Calculated properties

With linear response in PBEsol, we obtain for Sc2Rh4PbBi in P4/mmm, tetragonal an electron-phonon coupling parameter λel-ph of 0.32.